Calculated properties

According to DFT-PBEsol, the (1 1 0) surface of Hf3Ba2O8 (C2/m, no. 12) (17.1 Å film) has a surface formation energy of 0.92 J/m2.
According to DFT-PBEsol, a strontium substitutional on cesium (Sr_Cs) in NiKCs2F6 (Fm-3m, no. 225) (1 in 8) has a substitution energy of -3.41 eV.